First-principles data

Within HSE, a CsIBr2(11-20) slab (space group R-3m) (16.1 Å thick layer) is found to have an average nearest-neighbor distance of 2.978 Å, a vertical distance between the film's topmost and bottommost nuclei of 13.69 Å and a minimum distance between any two atoms of 2.696 Å. Within HSE06+D3, a sheet of In3Ga3SSe5 (space group Cm) (2 layers) is found to have an average nearest-neighbor distance of 2.487 Å, a z_max − z_min of the atomic positions of 13.90 Å and an average interlayer spacing of 8.479 Å. a LaFe2Si(11-20) slab (space group R-3m) (6.1 Å thick layer) was studied in r²SCAN, where its average nearest-neighbor distance equals 2.500 Å, its vertical distance between the film's topmost and bottommost nuclei equals 4.255 Å and its minimum distance between any two atoms equals 2.356 Å. a Ta4W5(101) slab (space group I4/mmm) (12.1 Å thick layer) was studied in r²SCAN, where its average nearest-neighbor distance equals 2.672 Å, its vertical distance between the film's topmost and bottommost nuclei equals 10.89 Å and its minimum distance between any two atoms equals 2.574 Å. A (100) thin film of SrMnSi (~10 Å thick, indexed on the ordered crystal's axes, outermost Sr replaced by Ba) was studied in GGA-PBEsol, where its average nearest-neighbor distance equals 2.569 Å, its z_max − z_min of the atomic positions equals 8.371 Å and its separation between a replacement atom and the closest atom in the rest of the thin film equals 3.151 Å. Within r²SCAN, a TiRuFeGe(110) slab (space group F-43m) (8.3 Å thick layer) (remark: doubtful: the cells may be in different spin or electronic states, so their differences needn't come from the stated change) is found to have an average nearest-neighbor distance of 2.474 Å and a minimum distance between any two atoms of 2.403 Å. The (010) surface of PtSeTe (space group P21/m) (3.9 Å film) was studied in GGA-PBEsol, where its average nearest-neighbor distance equals 2.467 Å, its vertical distance between the film's topmost and bottommost nuclei equals 1.792 Å and its minimum distance between any two atoms equals 2.411 Å. The (010) surface of Cu2GeS3 (space group Fdd2) (16.7 Å film) was studied in r²SCAN, where its average nearest-neighbor distance equals 2.236 Å, its vertical distance between the film's topmost and bottommost nuclei equals 15.44 Å and its minimum distance between any two atoms equals 2.174 Å.